Formula; Symmetry; Case; Theory; Remark; Result; experiment
LiBi2NbO6; P21/c; -; SevenNet-0 (machine-learned potential); -; E_form -1.86 eV/atom; -
CaLaAuGa; P4/nmm; -; DFT (PBEsol); doubtful; total energy with respect to the F-43m-ordered phase 39.14 meV/atom; -
BaGe7P10; P1; -; r2SCAN meta-GGA; -; E_form -0.19 eV/atom; -
MgHf2Ni4Al; P-3m1; -0.5% biaxial strain in the (10-10) plane; DFT (PBEsol); -; atomic volume 14.3 A^3/atom; -
Ti2Pt3Ni3; Pmmm; -; PET-OMat-S (machine-learned potential); -; lowest ω_opt(Γ) (< 0 if imaginary) 96.50 cm-1; -
AsSb; P21/m; -; LDA (VWN); doubtful: it includes the strain energy of another functional's geometry; ΔE relative to C2/m 118.9 meV/atom; -
manganese bromide; C2/m; -; MS1; -; magnetization M 0.00 μ_B/atom; -
Rb2Ag2HfTe4; C2/m; +1% biaxial strain in the (001) plane; SOGGA; -; "E(ε) − E(0) 1.135 meV/atom; direction-averaged in-plane stress σip (positive for tension) 0.619 GPa"; -
C6H2Cl2O4; P21/c; -; rVV10; -; hole effective mass mh* harmonically averaged over directions 2.763 m_0; -
HfSnSi2O8; I-4m2; -; SevenNet-l3i5+D3(BJ) (machine-learned potential); -; "elastic constant C44 88.73 GPa; νH 0.306; longitudinal acoustic velocity (polycrystalline average) 7.413 km s⁻¹; aggregate shear-wave velocity VS 3.922 km s⁻¹; ΘD (elastic) 590.0 K"; -
Nb6PdPt; Pm-3; -; revTPSS; -; atomic volume 17.2 A^3/atom; -
Ag2InF5; Cmcm; (010) biaxial strain, ε = +1%; PBE0; -; computed lowest direct bandgap 3.841 eV; -
RbMgCuTe2; I-4m2; uniaxial strain ∥ [110]: +3%; OFR2; -; "E(ε) − E(0) 1.975 meV/atom; uniaxial tensile stress (negative in compression) 0.715 GPa"; -
In5GaAs3Sb3; Pmm2; (100) biaxial strain, ε = -0.75%; mBEEF; doubtful; extinction coefficient k at 589 nm 1.271; -
HfZr2Pt2NiAl3; Imm2; -; SevenNet-l3i5 (machine-learned potential); -; incompressibility 145 GPa; -
Ba4Ta2O9; P63/m; uniaxial strain ∥ [1-100]: -2.4%; r2SCAN meta-GGA; -; ε(0) 16.5; -
Sc4PtCu2Ga; R-3m; -; DFT-LDA; -; electronic DOS in a window of about ±0.2 eV centered on the Fermi energy 0.786 states/eV per atom; -
alpha-PbO2-type SnO2; Pbcn; -; vdW-DF-cx; doubtful: it includes the strain energy of another functional's geometry; E_form -1.87 eV/atom; SnO2 (rutile, P42/mnm): formation enthalpy -138.8 kcal/mol
CdZn4Se3Te2; Cm; +0.8% biaxial strain in the (001) plane; HSE06 hybrid DFT; -; atomic volume 26.7 A^3/atom; -
InAu2Sb; P4/mmm; +1% uniaxial strain along [100], other dimensions held; MN15-L; -; "electronic DOS in a window of about ±0.2 eV centered on the Fermi energy 0.414 states/eV per atom; ⟨vF⟩ 10.43 10⁵ m/s"; -
Cu2ZnSnS2Se2; Fmm2; -; DFT (PBEsol); -; atomic volume 21.0 A^3/atom; -
CaLiGe; P63/mmc; -; BEEF-vdW; doubtful; electronic DOS in a window of about ±0.2 eV centered on the Fermi energy 0.556 states/eV per atom; -
B4NP2As; P3m1; -; optPBE-vdW; -; atomic volume 11.0 A^3/atom; -
V4AuAlGe2; P-6m2; -; MACE-MPA-0 (machine-learned potential); -; incompressibility 148 GPa; -